Within HSE, chalcopyrite-type CuPN₂ (uniaxially strained by -3.6% along [001]) is found to have a theoretical E_gap of 3.2 eV.

Cs₂SiCl₄Br₂ in I4/mmm was studied in PET-MAD-S 1.6 (machine-learned potential), where its formation enthalpy equals -1.7 eV/atom.

ScPdSi in P-6m2 was studied in HSE, where its incompressibility equals 131 GPa.

Ca₄GeTe₅ in I4/mmm was studied in r²SCAN, where its minimum optical phonon frequency ω_min at the Γ point (imaginary modes negative) equals -125.5 1/cm.

BaBi₂Te₄ in R-3m was studied in r2SCAN+rVV10, where its formation enthalpy equals -0.7 eV/atom.

Within r²SCAN, CsInF₂Cl₂ in P4/mmm is found to have an average electron effective mass of 0.42 m_e.

Within HSE, Hg₂Al in Cmmm is found to have a volume per atom of 22 Å^3/atom.

Ba₂Ca₂BiTe₂Br in I4/mmm was studied in LDA (remark: doubtful: it includes the strain energy of another functional's geometry), where its excess enthalpy over a mechanical mixture of I4/mmm Ba₄BiTe₂Br and I4/mmm Ca₄BiTe₂Br equals 69.99 meV atom⁻¹.

Within r2SCAN+D4, K₂MgH₃F in Immm (pressure: 6 GPa) (remark: without LO-TO splitting) is found to have a highest optical phonon frequency at Γ of 1555 1/cm.

ZrRuCuZn in Pmmm was studied in HSE, where its formation enthalpy equals -0.3 eV/atom.

Within GGA-PBEsol, SrBi₂O₆ in P-31m (biaxial ε∥ = +4.5%, (10-10) plane) (remark: without LO-TO splitting) is found to have a highest optical phonon frequency at Γ of 540 1/cm.

Cd2Mg4S3Se3 in P3m1 was studied in PET-MAD-S 1.6 (machine-learned potential), where its minimum optical phonon frequency ω_min at the Γ point (imaginary modes negative) equals 26.66 1/cm.

PtSnTe₃S in P3m1 (uniaxially strained by +0.5% along [11-20]) was studied in rVV10 (remark: without LO-TO splitting), where its highest optical phonon frequency at Γ equals 208 1/cm.

Al₃P₂As in Imm2 ((100) plane strained biaxially by +1.5%, remaining dimensions unchanged) was studied in GGA-PBEsol, where its strain-induced change in total energy equals 5.645 meV atom⁻¹ and its avg. in-plane stress (+ = tension) equals 2.785 GPa.

Within HSE, InAl₃Ga₂N₆ in Cm (biaxial ε∥ = +1.5%, (001) plane) is found to have a theoretical minimum direct band gap of 3.498 eV.

Within r²SCAN, MgCd3S4 in P3m1 (+1.5% uniaxial strain along [0001]) is found to have an average transverse strain of -0.480 %.